| Formula | Symmetry | System | Theory | Remark | Be 1s XPS chemical shift vs. Be on the Si site (q = -2) [eV] |
|---|---|---|---|---|---|
| 4H-SiC | P6$_{3}$mc | defect pair of a Be substitutional on Si and a B substitutional on C, 4H polytype, charge -1, on the C site with 4 Si at 1.89 Å and the Si site with 4 C at 1.89 to 1.90 Å, atom: Be with 3 C at 1.80 Å, part of the defect | PBEsol ΔSCF on r²SCAN geometries | such values missed their lab check, which had only other elements | 1.00 |